Computed values

Task: estimate the GFN1-xTB (tight binding) result for AlB5As6 (space group Amm2, orthorhombic).
Answer: V/N 17.4 Å³/atom